Simulation summary

| Compound | Symmetry | System | Functional | Result |
|---|---|---|---|---|
| NbW3Se8 | Imm2 | +2% biaxial strain in the (010) plane | PBE+D3(BJ) | strain energy 10.61 meV/atom; average in-plane stress (tensile positive) 4.145 GPa |
| cubic Mo4AlSe8 | F-43m, No. 216 | started as F-43m | SCAN | magnetic moment 0.08 μ_B/atom |
| tetragonal FePd2PtNi4 | P4mm, No. 99 | +2.25% uniaxial strain along [001], other dimensions held | PBE | magnetic moment 0.83 μ_B/atom |
| trigonal SnGe2S3 | P3m1, No. 156 | - | PBEsol | V/N 20.6 A^3/atom |